Relaxed structures from a DFT study of interstitial Au at the Lomer edge dislocation in Si (Fd-3m)

They can include metastable forms and reference structures, such as a clean host or a free molecule. Learned potentials proposed many of the starting structures, and made any amorphous part.

The defect in the dipole's cell (AuSi560, charge -1), relaxed in r2SCAN:
561
Lattice="19.118 -19.3038 -1.9265 19.1181 19.3038 1.9234 0 0 15.3992" pbc="T T T"
Si 29.42 -4.632 -0.053
Si 19.212 -17.246 -0.003
Si 21.227 -15.863 -0.004
Si 17.398 -15.842 -0.003
Si 15.892 -11.691 -0.001
Si 19.634 -11.74 -0.004
Si 23.479 -11.726 -0.006
Si 12.126 -11.567 0.001
Si 25.46 -10.36 -0.007
Si 14.05 -10.302 0
Si 17.783 -10.327 -0.002
Si 21.557 -10.345 -0.005
Si 8.284 -6.477 0.001
Si 12.123 -6.476 0
Si 15.832 -6.313 0
Si 19.535 -6.195 -0.004
Si 23.4 -6.167 -0.009
Si 31.341 -6.082 -0.041
Si 27.384 -6.017 -0.002
Si 10.203 -5.24 0.001
Si 6.504 -5.025 0
Si 13.904 -5.024 0
Si 17.582 -4.816 -0.002
Si 21.398 -4.804 -0.003
Si 33.389 -4.751 -0.015
Si 25.297 -4.746 -0.017
Si 9.012 -1.245 -0.001
Si 11.392 -1.244 0.001
Si 5.429 -0.763 -0.002
Si 14.969 -0.762 -0.002
Si 1.567 -0.706 -0.004
Si 18.815 -0.7 -0.002
Si 22.654 -0.657 -0.012
Si 35.948 -0.665 -0.011
Si 32.032 -0.56 -0.005
Au 28.666 -1.283 1.18
Si 18.872 -18.589 1.924
Si 17.586 -14.487 1.922
Si 21.405 -14.492 1.921
Si 19.537 -13.107 1.921
Si 23.406 -13.13 1.919
Si 15.821 -13.007 1.923
Si 10.199 -9.019 1.927
Si 14.053 -9.017 1.925
Si 17.786 -8.988 1.923
Si 21.558 -8.953 1.919
Si 25.459 -8.923 1.917
Si 29.324 -8.92 1.916
Si 8.269 -7.752 1.927
Si 12.13 -7.752 1.926
Si 15.896 -7.627 1.925
Si 19.63 -7.563 1.921
Si 23.476 -7.564 1.919
Si 27.39 -7.471 1.915
Si 10.204 -3.995 1.926
Si 6.603 -3.726 1.926
Si 13.806 -3.724 1.926
Si 17.373 -3.46 1.922
Si 21.163 -3.432 1.922
Si 24.984 -3.404 1.917
Si 33.658 -3.377 1.919
Si 29.792 -3.258 1.86
Si 8.519 -2.479 1.925
Si 11.888 -2.477 1.927
Si 5.015 -2.097 1.925
Si 15.394 -2.095 1.924
Si 19.163 -2.035 1.927
Si 22.977 -2.002 1.922
Si 35.685 -2.022 1.915
Si 31.828 -1.945 1.919
Si 26.384 -1.573 1.935
Si 7.95 1.9 1.923
Si 12.447 1.9 1.925
Si 3.952 2.026 1.923
Si 16.435 2.029 1.927
Si 20.276 2.063 1.929
Si 24.035 2.139 1.94
Si 34.533 2.098 1.918
Si 27.589 2.487 1.947
Si 30.976 2.45 1.94
Si 10.199 3.118 1.923
Si 6.055 3.348 1.922
Si 14.338 3.352 1.927
Si 18.27 3.451 1.929
Si 22.066 3.496 1.933
Si 25.665 3.731 1.931
Si 32.908 3.695 1.924
Si 29.298 3.98 1.93
Si 8.265 7.493 1.92
Si 12.133 7.491 1.921
Si 16.035 7.574 1.924
Si 19.867 7.576 1.928
Si 23.61 7.623 1.927
Si 27.38 7.739 1.927
Si 10.203 8.936 1.919
Si 14.063 8.937 1.919
Si 17.95 8.966 1.925
Si 21.722 8.985 1.925
Si 25.457 9.006 1.926
Si 29.313 9.003 1.925
Si 23.696 12.99 1.924
Si 16.147 13.126 1.913
Si 19.999 13.105 1.921
Si 18.143 14.496 1.92
Si 21.949 14.487 1.923
Si 19.212 -17.246 3.848
Si 21.227 -15.863 3.846
Si 17.399 -15.843 3.847
Si 15.892 -11.691 3.848
Si 19.634 -11.74 3.846
Si 23.479 -11.726 3.844
Si 25.459 -10.359 3.842
Si 17.783 -10.327 3.848
Si 21.557 -10.344 3.844
Si 19.531 -6.197 3.847
Si 23.392 -6.169 3.846
Si 27.367 -6.003 3.822
Si 31.309 -6.035 3.841
Si 17.58 -4.817 3.847
Si 21.391 -4.804 3.847
Si 33.38 -4.745 3.848
Si 29.367 -4.557 3.838
Si 35.936 -0.665 3.847
Si 32.007 -0.556 3.846
Si 7.559 0.549 3.849
Si 3.622 0.672 3.849
Si 34.122 0.765 3.845
Si 30.479 1.188 3.843
Si 10.197 4.58 3.848
Si 6.18 4.747 3.847
Si 33.009 5.005 3.847
Si 8.24 6.045 3.846
Si 12.157 6.045 3.848
Si 31.23 6.461 3.85
Si 14.069 10.369 3.846
Si 16.048 11.737 3.847
Si 19.888 11.743 3.849
Si 12.15 11.82 3.84
Si 22.159 15.841 3.849
Si 18.377 15.858 3.847
Si 20.362 17.252 3.847
Si 12.127 -11.567 3.852
Si 14.05 -10.302 3.851
Si 8.284 -6.477 3.853
Si 12.122 -6.477 3.852
Si 15.83 -6.315 3.851
Si 10.203 -5.241 3.852
Si 6.503 -5.026 3.852
Si 13.903 -5.025 3.852
Si 25.283 -4.748 3.852
Si 9.012 -1.245 3.851
Si 11.392 -1.244 3.852
Si 5.428 -0.762 3.851
Si 14.97 -0.761 3.85
Si 1.563 -0.706 3.851
Si 18.818 -0.699 3.853
Si 22.661 -0.652 3.857
Si 26.474 -0.422 3.943
Si 12.842 0.55 3.851
Si 16.77 0.679 3.856
Si 20.623 0.722 3.855
Si 24.404 0.85 3.908
Si 28.082 1.233 3.852
Si 14.211 4.747 3.852
Si 18.094 4.816 3.855
Si 21.895 4.842 3.861
Si 25.591 5.026 3.86
Si 29.306 5.229 3.854
Si 16.102 6.176 3.853
Si 19.952 6.214 3.856
Si 23.666 6.315 3.856
Si 27.385 6.465 3.853
Si 21.73 10.32 3.851
Si 25.463 10.289 3.852
Si 17.961 10.352 3.851
Si 23.621 11.679 3.85
Si 29.311 -3.082 5.749
Si 18.861 -18.591 5.772
Si 17.586 -14.487 5.772
Si 21.405 -14.491 5.771
Si 19.537 -13.107 5.771
Si 23.406 -13.129 5.769
Si 15.821 -13.007 5.772
Si 10.2 -9.02 5.779
Si 14.052 -9.019 5.778
Si 17.783 -8.991 5.774
Si 21.555 -8.956 5.77
Si 25.46 -8.919 5.762
Si 29.318 -8.914 5.763
Si 8.27 -7.752 5.778
Si 12.13 -7.753 5.777
Si 15.894 -7.629 5.776
Si 19.628 -7.566 5.772
Si 23.47 -7.567 5.77
Si 27.388 -7.458 5.755
Si 10.202 -3.994 5.776
Si 6.593 -3.723 5.776
Si 13.812 -3.722 5.776
Si 17.391 -3.459 5.772
Si 21.203 -3.435 5.771
Si 25.14 -3.34 5.765
Si 33.483 -3.341 5.769
Si 8.513 -2.478 5.776
Si 11.89 -2.478 5.777
Si 4.999 -2.097 5.775
Si 15.405 -2.095 5.774
Si 19.192 -2.043 5.775
Si 23.035 -2.009 5.773
Si 35.587 -2.018 5.77
Si 27.017 -1.878 5.764
Si 31.585 -1.895 5.769
Si 7.95 1.9 5.774
Si 12.447 1.9 5.776
Si 3.951 2.026 5.774
Si 16.434 2.03 5.78
Si 20.277 2.063 5.78
Si 34.532 2.097 5.771
Si 24.022 2.155 5.822
Si 30.986 2.445 5.764
Si 27.604 2.476 5.778
Si 10.199 3.118 5.774
Si 6.055 3.349 5.772
Si 14.337 3.353 5.779
Si 18.272 3.449 5.781
Si 22.058 3.507 5.8
Si 25.677 3.72 5.782
Si 32.911 3.698 5.768
Si 29.306 3.976 5.774
Si 8.264 7.494 5.77
Si 12.132 7.493 5.772
Si 16.034 7.576 5.777
Si 19.868 7.576 5.781
Si 23.608 7.626 5.781
Si 27.381 7.74 5.778
Si 10.201 8.937 5.769
Si 14.061 8.94 5.773
Si 17.95 8.966 5.778
Si 21.721 8.987 5.778
Si 25.458 9.006 5.778
Si 29.314 9.004 5.775
Si 23.695 12.99 5.777
Si 16.139 13.13 5.779
Si 19.997 13.106 5.777
Si 18.139 14.497 5.774
Si 21.947 14.487 5.775
Si 19.21 -17.247 7.696
Si 21.226 -15.863 7.695
Si 17.396 -15.844 7.695
Si 15.889 -11.697 7.702
Si 19.634 -11.74 7.696
Si 23.479 -11.724 7.692
Si 12.125 -11.574 7.706
Si 25.459 -10.355 7.69
Si 14.048 -10.307 7.703
Si 17.78 -10.33 7.699
Si 21.556 -10.345 7.694
Si 8.281 -6.475 7.702
Si 12.121 -6.476 7.701
Si 15.83 -6.313 7.7
Si 19.531 -6.197 7.696
Si 23.393 -6.163 7.693
Si 27.351 -6.02 7.684
Si 31.275 -6.022 7.684
Si 10.201 -5.24 7.701
Si 6.499 -5.025 7.701
Si 13.903 -5.025 7.701
Si 17.582 -4.817 7.697
Si 21.393 -4.806 7.696
Si 25.284 -4.737 7.689
Si 33.344 -4.737 7.693
Si 29.311 -4.554 7.677
Si 9.011 -1.244 7.7
Si 11.393 -1.244 7.701
Si 5.422 -0.764 7.7
Si 14.978 -0.762 7.699
Si 1.553 -0.707 7.699
Si 18.836 -0.702 7.7
Si 22.697 -0.661 7.697
Si 35.916 -0.666 7.695
Si 26.63 -0.537 7.698
Si 31.968 -0.547 7.696
Si 7.556 0.548 7.699
Si 12.846 0.549 7.7
Si 3.615 0.671 7.698
Si 16.781 0.676 7.703
Si 20.645 0.717 7.701
Si 24.497 0.777 7.707
Si 34.104 0.764 7.694
Si 28.107 1.236 7.699
Si 30.492 1.229 7.7
Si 10.197 4.58 7.698
Si 6.18 4.748 7.697
Si 14.211 4.749 7.702
Si 18.095 4.817 7.704
Si 21.892 4.847 7.72
Si 25.599 5.023 7.705
Si 33.011 5.005 7.695
Si 29.311 5.223 7.701
Si 8.239 6.046 7.696
Si 12.156 6.047 7.699
Si 16.103 6.176 7.703
Si 19.95 6.218 7.712
Si 23.67 6.311 7.705
Si 27.39 6.462 7.702
Si 31.231 6.459 7.7
Si 21.731 10.32 7.704
Si 25.465 10.288 7.704
Si 14.066 10.37 7.699
Si 17.959 10.353 7.702
Si 16.047 11.735 7.702
Si 19.888 11.741 7.703
Si 23.622 11.677 7.702
Si 12.147 11.822 7.693
Si 22.132 15.844 7.699
Si 18.308 15.869 7.698
Si 20.324 17.253 7.698
Si 18.862 -18.591 9.62
Si 17.587 -14.486 9.619
Si 21.406 -14.49 9.619
Si 19.538 -13.106 9.619
Si 23.407 -13.127 9.618
Si 15.819 -13.011 9.629
Si 10.199 -9.019 9.627
Si 14.052 -9.018 9.626
Si 17.784 -8.99 9.623
Si 21.556 -8.954 9.619
Si 25.456 -8.923 9.617
Si 29.315 -8.915 9.616
Si 8.268 -7.751 9.627
Si 12.13 -7.752 9.626
Si 15.895 -7.628 9.625
Si 19.628 -7.566 9.621
Si 23.472 -7.563 9.618
Si 27.382 -7.467 9.614
Si 10.202 -3.993 9.626
Si 6.592 -3.722 9.625
Si 13.813 -3.722 9.626
Si 17.393 -3.459 9.622
Si 21.211 -3.436 9.62
Si 25.149 -3.344 9.616
Si 33.472 -3.341 9.618
Si 29.311 -3.105 9.612
Si 8.513 -2.478 9.625
Si 11.89 -2.478 9.626
Si 4.996 -2.097 9.624
Si 15.408 -2.095 9.624
Si 19.197 -2.045 9.624
Si 23.047 -2.015 9.62
Si 35.579 -2.02 9.618
Si 27.038 -1.89 9.618
Si 31.574 -1.899 9.619
Si 7.949 1.899 9.623
Si 12.45 1.899 9.624
Si 3.949 2.026 9.622
Si 16.44 2.028 9.626
Si 20.289 2.058 9.624
Si 24.075 2.107 9.627
Si 34.528 2.096 9.619
Si 27.61 2.469 9.626
Si 30.995 2.463 9.626
Si 10.2 3.117 9.623
Si 6.054 3.348 9.621
Si 14.341 3.351 9.626
Si 18.281 3.444 9.626
Si 22.09 3.474 9.629
Si 25.688 3.715 9.628
Si 32.919 3.708 9.625
Si 29.306 3.977 9.628
Si 8.264 7.495 9.619
Si 12.129 7.495 9.621
Si 16.032 7.576 9.626
Si 19.86 7.586 9.628
Si 23.615 7.621 9.631
Si 27.386 7.734 9.63
Si 10.198 8.942 9.617
Si 14.06 8.94 9.623
Si 17.944 8.972 9.627
Si 21.724 8.984 9.629
Si 25.463 9.002 9.628
Si 29.316 9.002 9.627
Si 23.689 12.993 9.625
Si 16.117 13.141 9.622
Si 19.984 13.111 9.625
Si 18.12 14.5 9.622
Si 21.937 14.488 9.624
Si 19.215 -17.245 11.543
Si 21.229 -15.862 11.544
Si 17.402 -15.84 11.541
Si 19.634 -11.741 11.545
Si 23.48 -11.725 11.544
Si 25.46 -10.358 11.543
Si 17.782 -10.327 11.549
Si 21.557 -10.345 11.544
Si 15.831 -6.313 11.549
Si 19.532 -6.197 11.545
Si 23.396 -6.164 11.543
Si 27.354 -6.023 11.542
Si 31.282 -6.029 11.538
Si 6.499 -5.025 11.55
Si 17.582 -4.817 11.547
Si 21.395 -4.806 11.546
Si 25.288 -4.74 11.541
Si 33.346 -4.738 11.542
Si 29.318 -4.562 11.541
Si 9.012 -1.244 11.549
Si 5.423 -0.763 11.548
Si 14.977 -0.762 11.548
Si 1.554 -0.707 11.547
Si 18.836 -0.703 11.548
Si 22.696 -0.662 11.544
Si 35.918 -0.666 11.542
Si 31.972 -0.552 11.545
Si 26.629 -0.542 11.541
Si 7.556 0.548 11.548
Si 12.846 0.549 11.549
Si 3.616 0.672 11.547
Si 20.644 0.717 11.55
Si 24.496 0.776 11.548
Si 34.107 0.763 11.543
Si 28.111 1.224 11.546
Si 30.496 1.222 11.548
Si 10.197 4.58 11.546
Si 6.18 4.748 11.545
Si 14.211 4.748 11.548
Si 18.098 4.812 11.548
Si 21.89 4.85 11.535
Si 8.24 6.045 11.544
Si 12.156 6.045 11.545
Si 16.106 6.169 11.546
Si 19.949 6.218 11.543
Si 21.726 10.322 11.55
Si 14.057 10.376 11.543
Si 16.038 11.741 11.547
Si 19.883 11.744 11.549
Si 23.619 11.679 11.549
Si 12.133 11.833 11.538
Si 22.128 15.845 11.548
Si 18.303 15.87 11.547
Si 20.319 17.252 11.547
Si 15.892 -11.692 11.551
Si 12.126 -11.569 11.552
Si 14.05 -10.303 11.55
Si 8.281 -6.475 11.551
Si 12.121 -6.475 11.55
Si 10.201 -5.24 11.55
Si 13.904 -5.025 11.55
Si 11.393 -1.244 11.551
Si 16.78 0.676 11.551
Si 25.607 5.012 11.557
Si 33.008 4.998 11.559
Si 29.308 5.209 11.563
Si 23.676 6.304 11.554
Si 27.393 6.457 11.556
Si 31.228 6.451 11.556
Si 25.463 10.29 11.551
Si 17.953 10.357 11.551
Si 24.009 2.163 13.424
Si 18.877 -18.589 13.468
Si 17.586 -14.488 13.47
Si 21.405 -14.492 13.47
Si 19.537 -13.107 13.471
Si 23.406 -13.129 13.469
Si 15.82 -13.008 13.475
Si 10.199 -9.019 13.476
Si 14.053 -9.017 13.474
Si 17.786 -8.989 13.473
Si 21.557 -8.955 13.468
Si 25.463 -8.922 13.469
Si 29.324 -8.923 13.464
Si 8.269 -7.752 13.476
Si 12.13 -7.752 13.475
Si 15.896 -7.627 13.474
Si 19.63 -7.564 13.471
Si 23.475 -7.567 13.467
Si 27.394 -7.466 13.47
Si 10.202 -3.993 13.475
Si 6.594 -3.723 13.474
Si 13.812 -3.722 13.475
Si 17.391 -3.459 13.471
Si 21.204 -3.435 13.47
Si 25.138 -3.343 13.465
Si 33.488 -3.343 13.467
Si 29.323 -3.102 13.481
Si 8.514 -2.478 13.474
Si 11.89 -2.478 13.475
Si 5 -2.097 13.474
Si 15.406 -2.094 13.473
Si 19.192 -2.042 13.475
Si 23.035 -2.008 13.471
Si 35.591 -2.019 13.467
Si 27.01 -1.879 13.477
Si 31.588 -1.9 13.472
Si 7.95 1.9 13.472
Si 12.447 1.9 13.473
Si 3.952 2.026 13.471
Si 16.433 2.03 13.473
Si 20.278 2.061 13.472
Si 34.541 2.099 13.464
Si 27.612 2.441 13.479
Si 30.983 2.428 13.493
Si 10.2 3.118 13.472
Si 6.056 3.349 13.47
Si 14.336 3.353 13.474
Si 18.272 3.447 13.475
Si 22.049 3.516 13.457
Si 25.687 3.703 13.482
Si 32.909 3.688 13.486
Si 29.304 3.957 13.495
Si 8.265 7.493 13.468
Si 12.132 7.49 13.468
Si 16.038 7.569 13.467
Si 19.869 7.573 13.473
Si 23.61 7.623 13.474
Si 27.381 7.738 13.476
Si 10.201 8.936 13.467
Si 14.067 8.929 13.459
Si 17.951 8.963 13.471
Si 21.722 8.985 13.473
Si 25.459 9.004 13.475
Si 29.314 9.003 13.475
Si 23.69 12.992 13.474
Si 16.119 13.141 13.471
Si 19.986 13.11 13.473
Si 18.123 14.499 13.471
Si 21.938 14.487 13.473
Si 26.392 -0.426 15.297
Si 7.56 0.549 15.397
Si 12.841 0.55 15.399
Si 3.624 0.672 15.396
Si 16.768 0.679 15.398
Si 20.619 0.722 15.403
Si 34.14 0.769 15.385
Si 24.361 0.884 15.351
Si 28.076 1.216 15.45
Si 30.498 1.176 15.436
Si 10.198 4.58 15.396
Si 6.18 4.747 15.396
Si 14.211 4.747 15.399
Si 18.095 4.815 15.4
Si 21.895 4.842 15.401
Si 25.594 5.02 15.398
Si 33.008 5.003 15.402
Si 29.305 5.225 15.405
Si 8.24 6.045 15.395
Si 12.157 6.045 15.396
Si 16.103 6.175 15.398
Si 19.952 6.214 15.402
Si 23.668 6.312 15.399
Si 27.385 6.462 15.401
Si 31.229 6.459 15.4
Si 17.964 10.348 15.395
Si 21.731 10.318 15.398
Si 25.464 10.289 15.399
Si 14.08 10.351 15.38
Si 16.052 11.729 15.389
Si 19.89 11.74 15.396
Si 23.622 11.678 15.398
Si 12.167 11.794 15.369
Si 22.133 15.844 15.397
Si 18.312 15.869 15.395
Si 20.326 17.253 15.395
